Simulation summary

ZnCdSi₂O₆ (space group R3), +3% biaxial strain in the (0001) plane by r²SCAN → strain-induced change in total energy 25.96 meV per atom, mean biaxial stress (tension positive) 13.91 GPa
LuScLa₂O₆ (space group Pm), +1% uniaxial strain along [001], other dimensions held by PBE → strain-induced change in total energy 0.660 meV per atom, longitudinal stress in uniaxial tension (+) or compression (−) 1.733 GPa